Computed values

compound  symmetry  system  method  remark  result  experiment
trigonal NaGaAsH  P3m1  -  HSE06  -  calculated band gap 2.18 eV  -
trigonal HfPd2O6  P-31m  -  r2SCAN  without LO-TO splitting  highest zone-center phonon frequency 736 cm-1  -
cubic zinc oxide (ZnO)  F-43m  -2.4% strain along [110], no Poisson relaxation  DD-RSH-CAM  -  calculated band gap 3.81 eV  unstrained ZnO (zinc blende, F-43m): band gap 3.27 eV
orthorhombic BeZn2Se3  Imm2  -  TASK  -  calculated smallest direct gap 3.618 eV  -
tetragonal TiTa2Si2  P4/mbm  -  PET-MAD-S 1.6 (machine-learned potential)  -  formation energy -0.72 eV/atom  -
tetragonal Nb2Pd  I4/mcm  -0.8% (001) biaxial strain  MACE-MPA-0 (machine-learned potential)  -  energy relative to the unstrained cell 2.256 meV/atom; mean in-plane stress, positive in tension -2.582 GPa  -
hexagonal ZrNbVN3  P6_322  -  MS-B86bl  -  net magnetic moment 0.09 μB/atom  -
tetragonal TaZn2  I4/mmm  -  PET-OMAD-S (machine-learned potential)  -  shear modulus (Hill average) 63.79 GPa; Young's modulus (Hill average) 166.3 GPa; Poisson's ratio (Hill average) 0.304; longitudinal speed of sound in a polycrystal 4.413 km/s; transverse speed of sound in a polycrystal 2.343 km/s; elastic Debye temperature 317.2 K  -
Hf2GaN  R3m  -  r2SCAN  -  volume 15.4 Å³/atom  -
ReRh2  Immm  -  r2SCAN  -  electron-phonon coupling constant λ 0.543; electrons' mean free path at 300 K 6.639 nm  -
tetragonal BiSbNb2O8  I-4  -  r2SCAN+D3(BJ)-ATM  -  mean electronic relative permittivity 6.461; long-wavelength refractive index (mean over directions) 2.542; birefringence (extraordinary less ordinary index) -0.184  -
monoclinic Sr2Sn4SbAs3  Cm  -  HSE06  -  energy of mixing from SrSn2Sb2 and SrSn2As2 in the R-3m structure 10.27 meV/atom  -
rhombohedral Zr3TeSe2  R32  -  HSE06  -  volume 21.1 Å³/atom  -
LaOsGe3  I4mm  -  PBEsol  -  lowest optical phonon at the zone centre (negative if imaginary) 96.15 cm⁻¹  -
powellite (calcium molybdate)  -  -  PBEsol  -  highest zone-centre vibration of the computed cell 878.8 cm⁻¹  -
rhombohedral Zr3N2  R-3m  under 4.5 GPa  LDA  doubtful: the average over energy may be far from the value at the Fermi level itself, and can even change the other way  density of states within about 0.2 eV of the Fermi level 0.520 states/eV per atom  -